DFT results

Q: What does DFT (r2SCAN) give for Ce₂Pt₃Ge₅ (Ibam, No. 72)?
A: The volume is 19.3 Å³/atom.

Q: What does hybrid DFT (HSE06) give for KBaSeF (P4/nmm, No. 129)?
A: The formation energy per atom is -2.41 eV atom⁻¹.